rock-salt BaSe (space group Fm-3m, #225), (001) slab, film 16.7 angstroms in thickness / PBE0@PBE / electron affinity χ 1.8 eV [expt.: BaSe (cubic, Fm-3m): electron affinity 0.95 eV (298 K)]
ordered In<sub>0.5</sub>Sc<sub>0.5</sub>N (space group P3m1, #156), (11-20) slab, film 7.1 angstroms in thickness / PBEsol / electron affinity χ 3.3 eV
LiYNCl (space group R3m), (11-20) surface, 7.0 Å film / PBEsol / electron affinity χ 1.7 eV
ordered Sc<sub>0.5</sub>Al<sub>0.5</sub>N (space group R-3m, #166), (10-10) slab, film 4.4 angstroms in thickness / PBE / electron affinity χ 3.3 eV
TiMgO<sub>3</sub> (space group C2/m, #12), (100) slab, film 19.0 angstroms in thickness / PBE / electron affinity χ 4.2 eV
ZrSe<sub>3</sub> (space group P2<sub>1</sub>/m, #11), 2D sheet, layer number N = 1 / PBE / electron affinity χ 5.0 eV
In2AlN3 (space group Cmc21), (100) surface, 5.1 Å film / PBEsol / electron affinity χ 4.5 eV
t-ZrO<sub>2</sub>, (100) slab, film 7.2 angstroms in thickness / HSE06@PBE / electron affinity χ 1.8 eV [expt.: ZrO2 (phase not stated): electron affinity 2.4 eV]